Within r2SCAN, KBa3NbO6 [R-3c] is found to have a m* of holes parallel to the (001) plane of 7.0 m0 and a c-axis hole mass mh,c of 9.7 m0.
Na2Cu3Ge4O12 [P-1] was studied in r2SCAN, where its hole effective mass along a direction 8° from [10−1] equals 2.0 m0 and its hole effective mass along a direction 9° from [110] equals 5.2 m0.
Within r2SCAN+U, CaCoTeO6 [C2] is found to have a hole effective mass along a direction 11° from [101] of 2.2 m0, an effective mass of holes in the b direction of 3.1 m0 and a hole effective mass along a direction 12° from [10−1] of 7.6 m0.
KBa2AcS4 [P2/m] was studied in r2SCAN+rVV10, where its effective mass of holes in the b direction equals 1.1 m0, its hole effective mass along a direction 6° from [101] equals 1.5 m0 and its hole effective mass along a direction 6° from [10−1] equals 3.5 m0.